Computed values

| formula | symmetry | case | method | remark | A_iso(¹³C) [MHz] | axial component b of the carbon-13 hyperfine tensor (A∥ = a + 2b) [MHz] |
|---|---|---|---|---|---|---|
| 4H-SiC | P63mc | interstitial F next to interstitial F, 4H polytype, charge -1, spin 1/2, about Cs symmetry, nucleus: C with 3 Si at 1.81 to 1.86 Å, with the most spin | r2SCAN on HSE06 geometries | this charge is never the stable one; in a test radical the isotropic part was over 25% off the all-electron value | 139 | 71.4 |